Simulation summary

| Crystal | Space group | Case | Method | Remark | Result | experiment |
|---|---|---|---|---|---|---|
| C6H11NO2 | Pna21 | at 8 GPa | r2SCAN | doubtful | hole effective mass m$_{h}$* harmonically averaged over directions 1.577 m₀ | - |
| Sb$_{3}$Ga$_{3}$N$_{5}$As | P3m1 | ε$_{biax}$ = +0.5% in the (0001) plane | HSE06+D3(BJ) | - | electronic density of states near the Fermi level (within about 0.4 eV) 0.152 states/eV per atom | - |
| dinickel orthosilicate spinel | - | - | PBEsol | - | formation energy -1.58 eV per atom | formation enthalpy -328 kcal/mol, or -2.03 eV/atom (spinel, 298 K) |
| MgAg$_{2}$SiTeSe$_{3}$ | Cm | - | HSE06 | - | D$_{calc}$ 4.913 g/cm^3; average nearest-neighbor distance ⟨d$_{NN}$⟩ 2.447 angstrom; lattice constant a 8.434 angstrom; length of lattice vector b 8.256 angstrom; lattice constant c 7.413 angstrom; angle between the a and c axes of the conventional cell 124.1 ° | - |
| Mg3Y4Ag | P4/mmm | - | HSEsol | - | calculated band gap 0.00 eV | - |
| HgCd$_{3}$STe$_{3}$ | R3m | - | r2SCAN | - | calculated band gap 0.19 eV | - |
| AsSb$_{2}$Se$_{4}$ | R$\bar{3}$m | same cell size and shape as AsSb$_{2}$Te$_{4}$ | rVV10 | doubtful: a control may not isolate what it is meant to, or may not be quite as described | electronic density of states near the Fermi level (within about 0.2 eV) 0.404 states/eV per atom | - |
| CdPbF6 | R-3 | at 6 GPa | HSE06 | - | lattice constant a 5.020 angstrom; lattice constant c 15.22 angstrom; D$_{calc}$ 6.503 g/cm^3; average nearest-neighbor distance ⟨d$_{NN}$⟩ 2.067 angstrom; mean distance d$_{avg}$ of the 6 nearest atoms from the Pb site 2.048 angstrom | - |
| Co$_{3}$P$_{4}$ | Immm | - | TASK | - | electronic density of states near the Fermi level (within about 0.2 eV) 0.590 states/eV per atom | - |
| FeCo$_{4}$Pt$_{6}$Ni | Pmm2 | - | HSE06 | doubtful: the cell isn't fully relaxed | formation energy -0.50 eV per atom | - |
| VNbGe2 | P-6m2 | at 5 GPa | r2SCAN | - | average volume per atom 17.0 Å³ per atom | - |
| Cu$_{2}$BiAlSe$_{4}$ | I$\bar{4}$2m | - | SevenNet-0 (machine-learned potential) | without LO-TO splitting | highest phonon wavenumber at q = 0 (without LO–TO splitting) 336 cm^-1 | - |
| Ti$_{3}$Co$_{4}$Pt | R$\bar{3}$m | - | rMS-RPBEl | - | calculated band gap 0.00 eV | - |
| Rb$_{2}$PuCl$_{6}$ | P$\bar{3}$m1 | - | HLE17 | - | largest on-site spin moment 4.658 Bohr magnetons | - |
| LaFe$_{2}$Si$_{2}$N | Cmmm | - | PBEsol | not the ground state | D$_{calc}$ 6.573 g/cm^3; average nearest-neighbor distance ⟨d$_{NN}$⟩ 2.223 angstrom; lattice constant a 5.515 angstrom; length of lattice vector b 5.612 angstrom; lattice constant c 5.237 angstrom; mean distance d$_{avg}$ of the 2 nearest atoms from the Fe site 1.967 angstrom | - |
| Zr$_{3}$InN | Pm$\bar{3}$m | - | HSE03 | - | calculated band gap 0.00 eV | - |